Computed values

| Formula | Symmetry | experiment | Functional | Result |
|---|---|---|---|---|
| TlBi2InTe4 | R-3m | - | r2SCAN+rVV10 | calculated density 7.65 g cm⁻³; E_compound − E_competing phases 36 meV per atom; cohesive energy 2.83 eV per atom |
| SrPt2Hg2 | I4/mmm | - | DFT-PBE | calculated density 12.25 g cm⁻³; E_compound − E_competing phases 88 meV per atom; cohesive energy 3.04 eV per atom; DOS at EF 0.37 per eV per atom |
| K2AgBi | Cmcm | - | r2SCAN+rVV10 | calculated density 4.72 g cm⁻³; E_compound − E_competing phases -21 meV per atom; cohesive energy 2.29 eV per atom |
| iron(III) fluoride (FeF3) | R-3 | FeF3 (hexagonal): density = 3.52 g/cm³ | r2SCAN+U | calculated density 3.33 g cm⁻³ |
| Mn2Fe3F15 | C2 | - | r2SCAN+U | calculated density 3.68 g cm⁻³; E_compound − E_competing phases 4 meV per atom |
| LiBeN | I4/mcm | - | DFT-r2SCAN | calculated density 1.56 g cm⁻³; cohesive energy 4.22 eV per atom |
| Tl3PaSe4 | P2/c | - | r2SCAN+rVV10 | calculated density 7.75 g cm⁻³; E_compound − E_competing phases -43 meV per atom; cohesive energy 4.05 eV per atom |
| Pd2PbBi | P-6m2 | - | DFT-r2SCAN | calculated density 11.72 g cm⁻³; cohesive energy 3.62 eV per atom; DOS at EF 0.49 per eV per atom |